First-principles data

Mo in place of Co at the interface of CoSi2(110) on Si(110), 0.8×10¹⁴ per cm²
functional: r2SCAN
remark: another sort of site lies lower; an idealized interface; this method failed its lab check
dopant-induced shift of the electron Schottky barrier: -0.03 eV

Se_(Ge,Si) at the CoSi2(001)/Si0.5Ge0.5(001) interface, at a coverage of 0.81 × 10¹⁴ atoms cm⁻²
functional: r2SCAN
remark: an idealized interface; this method failed its lab check
dopant-induced shift of the electron Schottky barrier: -0.18 eV

C substituting for Si at the Al(001)/Si(001) interface, at a coverage of 1.69 × 10¹⁴ atoms cm⁻²
functional: r2SCAN
remark: an idealized interface; this method failed its lab check
dopant-induced shift of the electron Schottky barrier: 0.01 eV

P in place of Ge at the interface of NiGe(212) on Ge(001), 0.78×10¹⁴ per cm²
functional: r2SCAN
remark: the Fermi level reaches a band edge; an idealized interface; this method failed its lab check
dopant-induced shift of the electron Schottky barrier: -0.01 eV

O in place of N at the interface of TiN(111) on GaN(10-10), 3.03×10¹⁴ per cm²
functional: HSE06
remark: a lone dopant may differ; an idealized interface; the same calculation in r2SCAN failed its lab check on Si and Ge
dopant-induced shift of the electron Schottky barrier: -0.08 eV

Te in place of Ge at the interface of NiGe(010) on Ge(001), 0.78×10¹⁴ per cm²
functional: r2SCAN
remark: the Fermi level reaches a band edge; an idealized interface; this method failed its lab check
dopant-induced shift of the electron Schottky barrier: -0.13 eV

P substituting for Si at the TiC(111)/4H-SiC(000-1) interface, at a coverage of 0.76 × 10¹⁴ atoms cm⁻²
functional: r2SCAN
remark: a nearly equal site gives another shift; the Fermi level reaches a band edge; an idealized interface; this method failed its lab check on Si and Ge
dopant-induced shift of the electron Schottky barrier: -0.13 eV

Sb_(Ge,Si) at the CoSi2(001)/Si0.5Ge0.5(001) interface, at a coverage of 1.62 × 10¹⁴ atoms cm⁻²
functional: HSE06
remark: a nearly equal site gives another shift; an idealized interface; the same calculation in r2SCAN failed its lab check
dopant-induced shift of the electron Schottky barrier: -0.44 eV